ZnHg5Te6 (I222); mBEEF; density of states within about 0.4 eV of the Fermi level: 0.074 states/eV per atom
NiBiTe (No. 156); r2SCAN+rVV10; density of states within about 0.4 eV of the Fermi level: 0.417 states/eV per atom; highest zone-centre vibration of the computed cell: 222.9 cm⁻¹
Sc₂ZrPdPt₂ (No. 15); DFT (LDA); density of states within about 0.4 eV of the Fermi level: 0.549 states/eV per atom
Bi₂Rh (No. 12); hybrid DFT (HSE06) (remark: doubtful); density of states within about 0.4 eV of the Fermi level: 0.454 states/eV per atom
Sn₄PbGeSi₂ (No. 82); r2SCAN+SOC; density of states within about 0.4 eV of the Fermi level: 0.056 states/eV per atom
Ag₂Sn (No. 2); hybrid DFT (HSE06); density of states within about 0.4 eV of the Fermi level: 0.285 states/eV per atom
Sc2Ru3Ir (R-3m); DFT (r2SCAN); density of states within about 0.4 eV of the Fermi level: 0.910 states/eV per atom
Al₄N₂PAs (No. 121); DFT (r2SCAN); density of states within about 0.4 eV of the Fermi level: 0.138 states/eV per atom; highest zone-centre vibration of the computed cell: 543.5 cm⁻¹
Al₃N₂As (No. 156); DFT (PBEsol); density of states within about 0.4 eV of the Fermi level: 0.181 states/eV per atom
LiRh₂Ge (No. 71); hybrid DFT (HSE06); density of states within about 0.4 eV of the Fermi level: 0.200 states/eV per atom
Li₂RuGa₃ (No. 166); hybrid DFT (HSE06); density of states within about 0.4 eV of the Fermi level: 0.263 states/eV per atom
ordered AlTa₀.₅Nb₀.₅Se₄ (No. 71); DFT (PBEsol); density of states within about 0.4 eV of the Fermi level: 0.256 states/eV per atom
LaHf₂Cd₃In₆ (No. 12), on the lattice of LaHf2Zn3In6; SOGGA; density of states within about 0.4 eV of the Fermi level: 0.331 states/eV per atom
TaWIr₁₀ (No. 12); r2SCAN-L; density of states within about 0.4 eV of the Fermi level: 0.656 states/eV per atom
β-diniobium carbide; LAK; density of states within about 0.4 eV of the Fermi level: 0.415 states/eV per atom
Mg₂TiPb (No. 12); HISS; density of states within about 0.4 eV of the Fermi level: 0.326 states/eV per atom
Ti2MoZr6N3 (C2/m); DFT (r2SCAN); density of states within about 0.4 eV of the Fermi level: 0.707 states/eV per atom
Zr₂ZnIn (No. 123); DFT (r2SCAN); density of states within about 0.4 eV of the Fermi level: 0.786 states/eV per atom
Ge₅C (No. 187); r2SCAN-L; density of states within about 0.4 eV of the Fermi level: 0.124 states/eV per atom
Y₃Lu₅O₄ (No. 5); TM; density of states within about 0.4 eV of the Fermi level: 0.613 states/eV per atom
Zr₂Zn (No. 12), on the lattice of Zr2Au; MS-PBEl; density of states within about 0.4 eV of the Fermi level: 0.884 states/eV per atom
In₄Sn₄Bi₃Sb (No. 215); DFT (PBEsol) (remark: doubtful); density of states within about 0.4 eV of the Fermi level: 0.458 states/eV per atom
AgPd (No. 129), 4 + 4 superlattice; SG4; density of states within about 0.4 eV of the Fermi level: 0.892 states/eV per atom
NbReMo2Se8 (Pmm2), +3% biaxial strain in the (010) plane, other dimensions held; DFT (r2SCAN); density of states within about 0.4 eV of the Fermi level: 0.399 states/eV per atom
Ta2Zr (C2/m); hybrid DFT (HSE06); density of states within about 0.4 eV of the Fermi level: 0.984 states/eV per atom
Ti₃WN₂ (No. 74); DFT (r2SCAN); density of states within about 0.4 eV of the Fermi level: 0.601 states/eV per atom
Ti₂VZn (No. 65); DFT (PBEsol); density of states within about 0.4 eV of the Fermi level: 1.372 states/eV per atom
Cu₂SnSTe₂ (No. 36); DFT (LDA); density of states within about 0.4 eV of the Fermi level: 0.336 states/eV per atom
TaNb₂Ru₃Ni₃Cu₃ (No. 2); HSE12s; density of states within about 0.4 eV of the Fermi level: 0.254 states/eV per atom; energy of mixing from NbRuNiCu and TaRuNiCu in the Pmmm structure: 0.014 meV/atom
Cd3HgSb4As4 (R3m); r2SCAN+D3(BJ)+SOC; density of states within about 0.4 eV of the Fermi level: 0.371 states/eV per atom
Ti₂IrPtGe₂ (No. 115); DFT (r2SCAN); density of states within about 0.4 eV of the Fermi level: 0.840 states/eV per atom; shear modulus (Hill average): 50.94 GPa; Young's modulus (Hill average): 139.1 GPa; highest zone-centre vibration of the computed cell: 283.3 cm⁻¹; energy of mixing from TiPtGe and TiIrGe in the F-43m structure: -3.701 meV/atom; Poisson's ratio (Hill average): 0.365
Cr₂Ru₅Ir (No. 139); DFT (LDA) (remark: not the ground state; doubtful); density of states within about 0.4 eV of the Fermi level: 1.147 states/eV per atom